DFT results

Q: What does HSE give for a nearest-neighbor Hf_Ga–V_Ga pair in beta-Ga2O3 (C2/m) (charge 0, spin 1, on the Ga site with 4 O at a mean 1.84 Å and the Ga site with 4 O at a mean 1.84 Å, about C2h symmetry, nucleus: Ga with 4 O at 1.82 to 1.86 Å, 4.28 Å from the atom with the most spin, mean of 2 alike) (remark: the isotropic part lacks core polarization)?
A: The smallest-magnitude principal value of the ⁶⁹Ga hyperfine tensor is -1.86 MHz, the gallium-69 hyperfine parameter along the principal axis of second-strongest coupling is -2.17 MHz and the principal value of A(⁶⁹Ga) with the greatest magnitude is -2.31 MHz.

Task: estimate the HSE result for a nearest-neighbor Ca_Ga–Fe_Ga pair in wurtzite GaN (charge -1, spin 5/2, about Cs symmetry, nucleus: Ga with 4 N at 1.89 to 1.97 Å, 3.29 Å from the atom with the most spin, mean of 2 alike) (remark: the isotropic part lacks core polarization).
Answer: smallest-magnitude principal value of the ⁶⁹Ga hyperfine tensor 5.73 MHz, gallium-69 hyperfine parameter along the principal axis of second-strongest coupling 6.35 MHz and principal value of A(⁶⁹Ga) with the greatest magnitude 8.52 MHz

Q: What does HSE give for C on N's site next to Ga on Al's site in wurtzite AlN (P63mc) (charge +1, spin 1, about C1 symmetry, nucleus: Ga with 3 N at 1.90 to 1.94 Å and 1 C at 2.00 Å, part of the defect, 2.0 Å from the atom with the most spin) (remark: the isotropic part lacks core polarization)?
A: The smallest-magnitude principal value of the ⁶⁹Ga hyperfine tensor is -60.0 MHz, the gallium-69 hyperfine parameter along the principal axis of second-strongest coupling is -91.2 MHz and the principal value of A(⁶⁹Ga) with the greatest magnitude is -91.7 MHz.

Task: estimate the HSE result for a nearest-neighbor Be_Ga–V_As pair in zinc-blende GaAs (F-43m) (charge +1, spin 1/2, about Cs symmetry, nucleus: Ga with 4 As at 2.45 to 2.48 Å, 4.04 Å from the atom with the most spin, mean of 2 alike) (remark: this charge is never the stable one; the isotropic part lacks core polarization).
Answer: smallest-magnitude principal value of the ⁶⁹Ga hyperfine tensor 55.4 MHz, gallium-69 hyperfine parameter along the principal axis of second-strongest coupling 56.5 MHz and principal value of A(⁶⁹Ga) with the greatest magnitude 69.0 MHz

Q: What does HSE give for a nearest-neighbor Mg_Ga–V_P pair in zinc-blende GaP (F-43m) (charge -1, spin 1/2, about Cs symmetry, nucleus: Ga with 3 P at 2.38 to 2.46 Å, 3.62 Å from the atom with the most spin, mean of 2 alike) (remark: the isotropic part lacks core polarization)?
A: The smallest-magnitude principal value of the ⁶⁹Ga hyperfine tensor is 334 MHz, the gallium-69 hyperfine parameter along the principal axis of second-strongest coupling is 340 MHz and the principal value of A(⁶⁹Ga) with the greatest magnitude is 370 MHz.